Compound; Symmetry; System; Functional; Distance from the Mn atom to its nearest neighbour, N (charge +3) [Å]; Displacement of the Mn atom from the lattice site (charge +3) [Å]; Distance from the Mn atom to its nearest neighbour, N (charge +2) [Å]; Displacement of the Mn atom from the lattice site (charge +2) [Å]; Distance from the Mn atom to its nearest neighbour, N (charge +1) [Å]; Displacement of the Mn atom from the lattice site (charge +1) [Å]
Al₇BN₈; #8; substitutional Mn on the Al site (Mn(Al)), atomically ordered alloy, substitution at the 4b Wyckoff site, 4 neighbouring N atoms, average site–N distance 1.90 Å; DD-RSH-CAM; 1.77; 0.12; 1.74; 0.16; 1.81; 0.12